Nb2 O6 Pb1 (#12) by DFT (PBEsol) → mean high-frequency relative permittivity 5.253, n$_{avg}$ (long-wavelength limit, mean over directions) 2.292; vs expt.: Nb2 O6 Pb1 (changbaiite, R3m): refractive index 2.476 (at 589 nm, along c)
MgCdZn2O4 (I-42m) by SevenNet-l3i5 (machine-learned potential) → G$_{VRH}$ 33.45 GPa, VRH-averaged elastic modulus E 91.51 GPa, stiffness matrix element C11 140.9 GPa, stiffness matrix element C12 106.4 GPa, stiffness matrix element C13 103.9 GPa, stiffness matrix element C33 131.1 GPa